Computed values

[HSE06] monoclinic hafnium dioxide, substitutional Nb on the Hf site next to F at an interstitial site (Nb(Hf)–F(i)), charge -1, spin 1/2, about C1 symmetry, nucleus: O with 1 Nb at 2.04 Å, 2 Hf at 2.09 to 2.15 Å and 1 F at 2.26 Å, 2.04 Å from the atom with the most spin: smallest-magnitude principal value of the ¹⁷O hyperfine tensor = 4.83 MHz, ¹⁷O A-tensor eigenvalue of intermediate magnitude = 5.85 MHz, principal component of A(¹⁷O) with the largest absolute value = -7.52 MHz, core-polarisation term of the isotropic ¹⁷O HFCC = 1.71 MHz
[HSE06] α-aluminium oxide in R-3c, No. 167, substitutional Ge on the Al site next to substitutional Zn on the Al site (Ge(Al)–Zn(Al)), charge -1, spin 1/2, about C3 symmetry, nucleus: O with 2 Al at 1.83 Å, 1 Ge at 1.99 Å and 1 Zn at 2.22 Å, 1.99 Å from the atom with the most spin, mean of 3 alike (remark: this charge is never the stable one): smallest-magnitude principal value of the ¹⁷O hyperfine tensor = -47.6 MHz, ¹⁷O A-tensor eigenvalue of intermediate magnitude = -47.8 MHz, principal component of A(¹⁷O) with the largest absolute value = -77.4 MHz, core-polarisation term of the isotropic ¹⁷O HFCC = 7.10 MHz